| Compound | Case | Method | Remark | Log10 of the reverse rate constant in s⁻¹ (250 °C) |
|---|---|---|---|---|
| W(110) (clean surface) | reaction HfCl4 → HfCl3* + Cl* at a full inhibitor layer of 1-hexyne (bound by BuCCH → C6H9* + ½ H2; 5.4 per nm²), 1.48 nm² slab cell, gas phase at 10 Pa | transition-state theory on optB88-vdW//r2SCAN+rVV10 | not checked against measurements; from a constrained structure, not a true saddle; other bonds change too; the inhibitors move aside, over an unknown barrier; the top may be a constrained point on the way into the layer; with estimated vibrations | 11.2 |